PBEsol run on CsRbPdBr5F [Imm2] (remark: doubtful) finished: directional harmonic mean hole mass ⟨1/mh*⟩⁻¹ = 1.017 m_0
LDA run on ordered W0.5Mo0.5S2 [R3m], (0001) in-plane biaxial strain of -2.4% finished: directional harmonic mean hole mass ⟨1/mh*⟩⁻¹ = 0.768 m_0
GLLB-SC run on Ga2B3N3P2 [Cm] finished: directional harmonic mean hole mass ⟨1/mh*⟩⁻¹ = 0.392 m_0
PBE run on rhombohedral aluminum carbide [R-3m], (0001) in-plane biaxial strain of +1.5% finished: directional harmonic mean hole mass ⟨1/mh*⟩⁻¹ = 0.695 m_0, strain energy = 6.535 meV per atom, average in-plane stress (σxx + σyy)/2 (tensile > 0) = 5.851 GPa
r2SCAN+D3(BJ) run on ordered WS0.75Se1.25 [P3m1], (0001) in-plane biaxial strain of +2% finished: directional harmonic mean hole mass ⟨1/mh*⟩⁻¹ = 0.686 m_0, strain energy = 12.27 meV per atom, average in-plane stress (σxx + σyy)/2 (tensile > 0) = 4.968 GPa
r²SCAN run on LuAP (LuAlO3) [P63/mmc] finished: directional harmonic mean hole mass ⟨1/mh*⟩⁻¹ = 1.203 m_0
LDA run on MgSn2ZnO4 [P4/nmm] finished: directional harmonic mean hole mass ⟨1/mh*⟩⁻¹ = 0.686 m_0
PBE run on ordered Ge0.5Si0.5O2 [C2], uniaxial strain ∥ [100]: +1.5%, transverse dimensions constant (remark: doubtful) finished: directional harmonic mean hole mass ⟨1/mh*⟩⁻¹ = 4.563 m_0